Computed values

ferropseudobrookite (iron dititanate) by TASK → max. atomic spin moment m_s 3.833 Bohr magnetons
Nb3VS10 (Pm) by r2SCAN+D3(BJ) → E_form -0.8 eV per atom
Ga7As5Sb2 (P1), neutral Ga-on-As antisite (site 3 of 5), 28-atom cell, from the pure elements by TM (remark: doubtful: it includes the strain energy of another functional's geometry) → ΔE_f 1.7 eV
C₅Hf₂NbTi₂ (R3̄m, #166), neutral antisite Ti on the Nb sublattice (TiNb), 40 atoms/cell by DFT-HSE06 → density of electronic states g(E) within roughly 0.4 eV on either side of the Fermi level 0.148 states/eV per atom
N₅Nb₃Ti₂(100) surface (C2/m, #12), slab thickness = 10.2 Å by DFT-r2SCAN → work function φ 3.2 eV
TaAu5 (P-62m) by DFT-r2SCAN → density of electronic states g(E) within roughly 0.2 eV on either side of the Fermi level 0.349 states/eV per atom
FeGa₅ (I4/mcm, #140), In dopant on a Ga site (InGa) (2-fold site), substituted fraction x = 1/20 by DFT-r2SCAN (remark: doubtful) → spin polarization near the Fermi level -32.70 %, total spin moment per cell 6.663 Bohr magnetons, max. atomic spin moment m_s 1.838 Bohr magnetons
Al₅CoCu₂Ru₂ (P4mm, #99), neutral antisite Al on the Ru sublattice (AlRu) (next to 8 Al, 1 Co and 5 Ru), vs. pure elements, 40 atoms/cell by WC (remark: doubtful: it includes the strain energy of another functional's geometry) → ΔE_f 0.5 eV
Co₃W, thin (100)-oriented layer, approximately 8 Å in thickness, {0001}-oriented in the parent hexagonal frame, iridium in place of the outermost cobalt by DFT-HSE06 → theoretical band gap E_g 0.0 eV
SrLa4Ag5 (P4/mmm) by DFT-HSE06 → theoretical band gap E_g 0.0 eV
HfCr2 (Fd-3m), neutral Cr vacancy, 24-atom cell by AM05 → density of electronic states g(E) within roughly 0.4 eV on either side of the Fermi level 1.009 states/eV per atom
AuNiSbSn, thin (112̄0)-oriented layer, slab thickness of about 10 Å, indexed in the ordered cell, Sn atoms nearest the surface replaced with In by HSEsol → theoretical band gap E_g 0.0 eV
hcp gold (P6₃/mmc, #194) by DFT-PBEsol → density of electronic states g(E) within roughly 0.2 eV on either side of the Fermi level 0.303 states/eV per atom, average Fermi velocity 12.29 10⁵ m/s
Ti5Ni7 (P-3m1), Pd substituting for Ni (12-fold site), 1 in 21 by DFT-r2SCAN → ΔE_sub 0.1 eV
BiCs₃Te₃ (R3m, #160) by WC → electron effective mass m* 0.48 mₑ
Mg₂Mo₄NiRh₅ (I4/mmm, #139) by MACE-MPA-0 (machine-learned potential) → volume 15 Å3/atom